Simulation summary

Sc2Ti2O7 (C2/m), +0.75% uniaxial strain along [100]
functional: DFT-PBEsol
volume per atom: 13.0 Å^3/atom

ordered LaGa0.5Al0.5O3 (C2/m), (001) biaxial strain, ε = -0.5%
functional: DFT (LDA)
volume per atom: 10.9 Å^3/atom

WMo2Pt6 (C2/m)
functional: PET-OMat-S (machine-learned potential)
volume per atom: 15.4 Å^3/atom

ordered Mg0.5Zn0.5Se0.25Te0.75 (Fmm2)
functional: PET-OMAD-S (machine-learned potential)
volume per atom: 28.9 Å^3/atom